Crystal	Space group	Case	measured	Method	Remark	Result
Al<sub>4</sub>GaP<sub>5</sub>	I-4m2	(100) surface, 7.8 Å thick	-	DFT (r2SCAN)	-	computed minimum direct energy gap 2.037 eV
HfSTe	-	neutral Te vacancy in a sheet, under +2% of biaxial strain in its plane, 36-atom cell	-	DFT (PBEsol)	doubtful	WF 4.51 eV
Bi<sub>4</sub>AsTe<sub>4</sub>Cl	C2/m	free-standing 2D crystal, 2L	-	PBE+D3(BJ)	-	electron affinity χ 4.71 eV
KLaTiO4	P4/nmm	(100) surface, 5.7 Å film	-	DFT (r2SCAN)	-	average distance from each atom to its closest neighbor 2.090 Å; geometric slab thickness excluding atomic radii 4.143 Å; smallest interatomic separation 1.705 Å
WGeSi	Cm	Al substituting for Ge (site 2 of 5), 1 in 15	-	DFT (r2SCAN)	-	ΔE<sub>sub</sub> -0.88 eV
L10 FeNi	P4/mmm	(110) surface, 7.0 Å thick	-	DFT (PBEsol)	-	WF 4.73 eV
Nb<sub>2</sub>VTaSe<sub>10</sub>	Pm	-	-	DFT (PBEsol)	doubtful: the cell and its end members may not have kept one structure	mixing enthalpy with respect to P2/m TaNbSe<sub>5</sub> and P2/m VNbSe<sub>5</sub> 3.043 meV per atom
NiIrGe<sub>2</sub>	Pmn2<sub>1</sub>	(100) surface, 7.3 Å thick	-	revPBE	doubtful: it includes the strain energy of another functional's geometry	surface energy 1.58 J/m^2
Janus SnSSe	-	P-for-S substitution (P<sub>S</sub>), sublattice concentration 1/9	-	PBE+D3(BJ)	-	ΔE<sub>sub</sub> 1.82 eV
Ga2AlPAs2	Pm	-	-	DFT (PBEsol)	-	unit-cell parameter a 6.847 Å; lattice constant b 3.961 Å; unit-cell edge length c 9.692 Å
MoTa	Cmmm	(010) surface, 9.3 Å thick	-	DFT (PBE)	-	WF 4.64 eV
Bi<sub>3</sub>SbTe<sub>6</sub>	Pm	-	-	DFT (LDA)	doubtful: it includes the strain energy of another functional's geometry	E<sub>f</sub> -0.18 eV/atom
Al<sub>3</sub>BN<sub>4</sub>	Cmc2<sub>1</sub>	Si-for-B substitution (Si<sub>B</sub>), sublattice concentration 1/8	-	DFT (PBEsol)	-	computed maximum bandgap in the neighbourhood of the Fermi energy 3.517 eV; computed electronic gap between occupied and empty levels 0.000 eV
Al<sub>2</sub>Ga<sub>2</sub>GeO<sub>8</sub>	C2/m	neutral antisite Ge on the Ga sublattice (Ge<sub>Ga</sub>), 26 atoms per supercell	-	DFT (PBE)	-	average outward breathing displacement of the defect's nearest neighbours 0.029 Å; max. displacement of host atoms 0.067 Å
Ge<sub>3</sub>Si<sub>7</sub>	Cm	neutral antisite Ge on the Si sublattice (Ge<sub>Si</sub>) (site 7 of 7), 30 atoms per supercell	Si0.7Ge0.3 (alloy, amorphous): optical gap 1.5 eV (film, hydrogenated (a-SiGe:H), Tauc plot)	GFN1-xTB (tight binding)	-	computed maximum bandgap in the neighbourhood of the Fermi energy 0.409 eV; computed electronic gap between occupied and empty levels 0.409 eV
Ag<sub>2</sub>F	P-3m1	(11-20) surface, 4.3 Å thick	-	DFT (LDA)	-	surface energy 1.06 J/m^2
InB5N6	Cm	C substituting for N (site 4 of 4), 5.56% C	-	DFT (LDA)	-	total spin magnetic moment of the cell 1 Bohr magnetons; largest on-site spin moment 0.503 Bohr magnetons
RhCoFe<sub>2</sub>	Fm-3m	-	-	DFT (PBEsol)	-	volumetric mass density 9.419 g/cm^3; average distance from each atom to its closest neighbor 2.502 Å; unit-cell parameter a 5.778 Å; mean separation ⟨d⟩ between rhodium and its 8 closest neighbors 2.502 Å; mean separation ⟨d⟩ between cobalt and its 8 closest neighbors 2.502 Å
Ga<sub>2</sub>In<sub>2</sub>PAs<sub>3</sub>	Cm	(010) surface, 6.2 Å thick	-	DFT (PBEsol)	-	average distance from each atom to its closest neighbor 2.457 Å; geometric slab thickness excluding atomic radii 4.827 Å; smallest interatomic separation 2.342 Å
TiZr<sub>2</sub>HfN<sub>2</sub>	Amm2	(010) surface, 11.5 Å thick	-	vdW-DF-C09	-	computed E<sub>g</sub> 0.00 eV
TiZrSeS<sub>5</sub>	Pm	free-standing 2D crystal, 2L	-	DFT (LDA)	doubtful	IP 5.96 eV
LiNa<sub>2</sub>N<sub>3</sub>O<sub>6</sub>	Imm2	(010) surface, 15.4 Å thick	-	DFT (PBEsol)	-	surface energy 0.19 J/m^2
ZnSnO3	C2/m	-	-	WC	-	electron effective mass m* 0.25 m0
Y<sub>3</sub>Si<sub>2</sub>I	P-3m1	P-for-Si substitution (P<sub>Si</sub>), sublattice concentration 1/8	-	SevenNet-0 (machine-learned potential)	doubtful: it relaxed to a cell whose proportions differ from the given one's by over 8%	ΔE<sub>sub</sub> -2.12 eV
ZnTeO<sub>4</sub>	Pnma	(100) surface, 14.6 Å thick	-	DFT (PBE)	-	surface energy 1.02 J/m^2
ZrHf<sub>5</sub>N<sub>8</sub>	R-3m	-	-	PET-OMat-S (machine-learned potential)	-	atomic volume 13.4 A^3/atom
RuSeTe	Pmn2<sub>1</sub>	-	-	DFT (PBE)	-	lowest Γ-point phonon frequency excluding acoustic modes (imaginary reported as negative) 106.8 cm-1
NbTaK<sub>2</sub>O<sub>6</sub>	Pm	neutral vacancy on the O sublattice (V<sub>O</sub>) (site 5 of 5), 30 atoms per supercell	undoped KTa0.5Nb0.5O3 (alloy): band gap 3.6 eV	DFT (r2SCAN)	-	computed maximum bandgap in the neighbourhood of the Fermi energy 2.269 eV; computed electronic gap between occupied and empty levels 0.000 eV
C54-TiSi<sub>2</sub>	-	Sn-for-Si substitution (Sn<sub>Si</sub>), -3% equibiaxial strain parallel to (010), Sn doping level 6.25%	-	DFT (PBE)	-	unit-cell parameter a 4.663 Å; lattice constant b 8.302 Å; unit-cell edge length c 8.440 Å; avg. dopant–NN distance (10 neighbors) 2.725 Å; ΔV/V (per-atom volumes) 1.497 %
PdPtSi<sub>2</sub>	Pmc2<sub>1</sub>	-	-	optB86b-vdW	-	N(E) within ~0.2 eV of E<sub>F</sub> 0.241 states/eV per atom
TiZrO<sub>4</sub>	I-4m2	(100) surface, 3.9 Å thick	-	DFT (PBEsol)	-	electron affinity χ 3.77 eV
t-HfO<sub>2</sub>	-	neutral vacancy on the O sublattice (V<sub>O</sub>), in the hafnium-rich limit, using a cell of 24 atoms	-	DFT (PBEsol)	-	defect formation enthalpy ΔH<sub>f</sub> 0.89 eV